DFT results

r²SCAN predicts that tetragonal magnesium beryllium nitride Mg₂BeN₂ (space group I4/mmm, no. 139) has a bulk modulus B0 of 127 GPa. r²SCAN gives monoclinic AlSI (space group P2₁/c, no. 14) a bulk modulus B0 of 12 GPa. r²SCAN gives Hf4BN3 (space group Pm-3m) a bulk modulus B0 of 251 GPa. r²SCAN gives triclinic ordered Ge₀.₃₁₂₅Si₀.₆₈₇₅ (space group P1, no. 1) a bulk modulus B0 of 89 GPa. GGA-PBEsol gives orthorhombic yttrium ruthenium germanide Y₃RuGe₂ (space group Pnma, no. 62) a bulk modulus B0 of 82 GPa. r²SCAN predicts that cubic nickel manganese sulfide NiMn₂S₄ (space group Fd3̄m, no. 227) has a bulk modulus B0 of 77 GPa. r2SCAN+rVV10 gives monoclinic copper gallium sulfide Cu₂GaS₃ (space group Cc, no. 9) a bulk modulus B0 of 90 GPa. r²SCAN gives inverse Heusler Fe₂CoAl a bulk modulus B0 of 166 GPa. r²SCAN gives zincblende Ge₀.₅Si₀.₅ (space group F4̄3m, no. 216) a bulk modulus B0 of 84 GPa. r²SCAN gives hexagonal sodium barium arsenide NaBaAs (space group P6̄2m, no. 189) a bulk modulus B0 of 33 GPa. r2SCAN+U predicts that orthorhombic barium cerium manganese oxide Ba₂CeMnO₅ (space group Pnma, no. 62) has a bulk modulus B0 of 98 GPa. r2SCAN+rVV10 gives ScSbS3 (space group Pnma) a bulk modulus B0 of 39 GPa. r2SCAN+D4 gives trigonal zirconium vanadium iodide ZrVI₆ (space group P3̄1m, no. 162) a bulk modulus B0 of 11 GPa. r2SCAN+U+rVV10 gives cyanochroite (K₂Cu(SO₄)₂·6H₂O) a bulk modulus B0 of 32 GPa. r²SCAN gives tetragonal zinc hafnium oxide Zn₂HfO₄ (space group P4₃22, no. 95) a bulk modulus B0 of 164 GPa. r²SCAN gives hexagonal Ca-Pd compound CaPd₅ (space group P6/mmm, no. 191) a bulk modulus B0 of 129 GPa. r²SCAN gives rhombohedral Al₄C₂SeS (space group R3m, no. 160) a bulk modulus B0 of 41 GPa. r²SCAN predicts that tetragonal silver beryllium tin telluride Ag₂BeSnTe₄ (space group I4̄2m, no. 121) has a bulk modulus B0 of 46 GPa. r²SCAN gives triclinic yttrium zirconium oxide Y₄Zr₃O₁₂ (space group P1̄, no. 2) a bulk modulus B0 of 169 GPa. r2SCAN+U gives monoclinic calcium cobalt niobium oxide Ca₃CoNb₂O₉ (space group P2₁/c, no. 14) a bulk modulus B0 of 158 GPa. r2SCAN+rVV10 predicts that monoclinic tin selenide Sn₅Se₆ (space group C2/m, no. 12) has a bulk modulus B0 of 45 GPa. r²SCAN gives stannite-type CuZn₂GaSe₄ a bulk modulus B0 of 67 GPa. r²SCAN gives Ba2O(SO4) (space group C2/m) a bulk modulus B0 of 36 GPa. r²SCAN gives SrAgTeF (space group P4/nmm) a bulk modulus B0 of 52 GPa. r²SCAN predicts that tetragonal Ti-V-Pt compound Ti₂VPt₅ (space group P4/mmm, no. 123) has a bulk modulus B0 of 221 GPa. r²SCAN predicts that CaHfS3 (space group Pnma) has a bulk modulus B0 of 78 GPa. r2SCAN+U predicts that Na8Ti5O14 (space group P-1) has a bulk modulus B0 of 83 GPa. r²SCAN predicts that monoclinic hafnium tungsten oxide HfWO₄ (space group C2/m, no. 12) has a bulk modulus B0 of 172 GPa. r2SCAN+rVV10 predicts that orthorhombic P₃N₃Br₃F₃ (space group Cmc2₁, no. 36) has a bulk modulus B0 of 11 GPa. r²SCAN predicts that rhombohedral lanthanum gadolinium oxide LaGdO₂ (space group R3̄m, no. 166) has a bulk modulus B0 of 123 GPa. r²SCAN gives orthorhombic Mn-Al compound Mn₃Al₄ (space group Immm, no. 71) a bulk modulus B0 of 73 GPa. r²SCAN predicts that orthorhombic tantalum nickel silicide TaNiSi (space group Pnma, no. 62) has a bulk modulus B0 of 238 GPa.